crystal	space group	system	functional	remark	calculated bandgap energy [eV]
WMoS3Se	-	sheet	LDA	-	1.7
ordered ZrSe₁.₅S₀.₅	Cm	nanosheet, 2-layer-thick film	HSE06	-	1.0
Na2Bi2S3O	Imm2	-	HSE06@PBE	-	0.4
Pd3PtSiGe3	Imm2	-	LDA	-	0.0
Pt2Mo-type VNi₂(110) slab	-	slab thickness = 4.1 Å	LDA	-	0.0
Li₂SnN₂(112̄0) slab	P3̄m1	slab thickness = 8.1 Å	HSE06	-	1.7
Y2LuScO6	R3	-	PBE	-	4.3
NiCu₂Al₃	-	slab cut parallel to the (101̄0) plane, ~7 Å slab cut parallel to {211} of the cubic parent structure, with In occupying the outermost Al sites	PBE	-	0.0
Cd₃SeS₂(100) slab	Imm2	slab thickness = 4.2 Å	HSE06@PBE	-	2.9
ReFe3	P63/mmc	(10-10) surface, 8.7 Å film	r2SCAN	doubtful	0.0
lithium nitride hydride	I4₁/a	-	r2SCAN	-	2.4
CdBeSeTe(112̄0) slab	P3m1	slab thickness = 12.5 Å	r2SCAN+rVV10	-	2.0